FrAg2CuSe2 (C2/m)
functional: r²SCAN+rVV10
CBM effective mass: 0.50 m₀

monoclinic Bi$_2$CuTaO$_6$ (P2$_1$/c)
functional: r2SCAN
CBM effective mass: 0.59 m₀

monoclinic La$_2$NiInO$_6$ (P2$_1$/c)
functional: r²SCAN+U
CBM effective mass: 1.70 m₀

tetragonal Cu$_2$InAlSe$_4$ (I$\bar{4}$2m)
functional: r2SCAN
CBM effective mass: 0.11 m₀

SnP2S6 (R3)
functional: r²SCAN+rVV10
CBM effective mass: 0.52 m₀

triclinic HgGaF$_6$ (P$\bar{1}$)
functional: r2SCAN
CBM effective mass: 4.00 m₀

Gd(SeO3)F (P-1)
functional: r2SCAN
CBM effective mass: 10.00 m₀

orthorhombic Mn$_3$O$_2$(BO$_3$) (Pbam)
functional: r²SCAN+U
CBM effective mass: 1.80 m₀